Simulation summary

HSE predicts that an adatom of Au on free-standing monolayer 2H-MoS2 (remark: such sites, shapes and spins missed their lab check) has a perpendicular height of the Au atom above the sheet's outermost atomic plane for q = 0 of 2.37 Å, a Bader charge on Au (q = 0) of -0.05 e, a N_↑ − N_↓ (q = -1) of 0.0 Bohr magnetons, a nearest-neighbor distance of the Au atom (to S) in the -1 charge state of 2.80 Å, a perpendicular height of the Au atom above the sheet's outermost atomic plane for q = -1 of 2.17 Å and a Bader charge on Au (q = -1) of -0.26 e.